Computed values

With mBEEF, we obtain for a neutral C vacancy in CrHfCN (space group Cm) (32-atom cell, from the pure elements) (remark: doubtful: it includes the strain energy of another functional's geometry) an energy of formation of 1.58 eV.

With r²SCAN, we obtain for a neutral Sb-on-Al antisite (next to 1 As and 3 Sb) in InAl3As2Sb2 (space group R3m) (32-atom cell, from the pure elements) (remark: doubtful) an energy of formation of 2.41 eV.

Calculations on a neutral Al vacancy in AuCu3-type Al3Pu (32-atom cell, Pu-rich) with LDA yield an energy of formation of 1.83 eV.

Calculations on a neutral Zr-on-Hf antisite (site 1 of 3) in Hf3Zr2SSe9 (space group P3m1) (45-atom cell, from the pure elements) with HSE06+D3(BJ) (remark: doubtful: it includes the strain energy of another functional's geometry) yield an energy of formation of -0.02 eV.

With PET-OMat-S (machine-learned potential), we obtain for a neutral Ti vacancy (6-fold site) in titanium nickel tin antimonide Ti10NiSnSb4 (space group C2, #5) (32-atom cell, from the pure elements) an energy of formation of 1.36 eV.

With LDA, we obtain for a neutral Ti vacancy (7-fold site) in zirconium titanium nickel silicide Zr3Ti4NiSi8 (space group Pm, #6) (32-atom cell, from the pure elements) (remark: doubtful: it includes the strain energy of another functional's geometry) an energy of formation of 3.59 eV.

With r²SCAN, we obtain for neutral Al on the Si site in Al3C4Si2Ti3 (space group P-3m1, #164) (48-atom cell, from the pure elements) (remark: doubtful: the cells may differ in a second way, such as a distortion that only some of them made, so their differences needn't come from the stated change) an energy of formation of 0.09 eV.

With HSE06, we obtain for a neutral H interstitial in cesium cadmium phosphide CsCd4P3 (space group P4/mmm, #123) (32-atom cell, from the pure elements) (remark: doubtful: it includes the strain energy of another functional's geometry) an energy of formation of 0.93 eV.